Simulation summary

ScBAs2 (space group Cm, monoclinic) by MACE-MPA-0 (machine-learned potential) -> shear modulus (VRH average) 35.41 GPa, polycrystalline Young's modulus (Hill) 89.56 GPa
Ni (space group Fm-3m, cubic), non-spin-polarized by optB88-vdW (remark: doubtful) -> N(E) within ~0.4 eV of E_F 2.095 states/eV per atom